Computed values

MS0 run on CrPt₄ in I4/m (remark: not the ground state; doubtful: it includes the strain energy of another functional's geometry) finished: heat of formation = -0.19 eV per atom